DFT results

Within PET-OMat-S (machine-learned potential), CrFe2Pd2 [I4/mmm] is found to have a softest optical mode frequency at q = 0 (negative if unstable) of 89.00 1/cm. AgAlTe2 [P42/m] was studied in MACE-MPA-0 (machine-learned potential), where its softest optical mode frequency at q = 0 (negative if unstable) equals 34.23 1/cm.